{"formula": "KBiZr2O6", "sg": "Pmm2", "xc": "GGA-PBE", "heat of formation [eV per atom]": -2.6}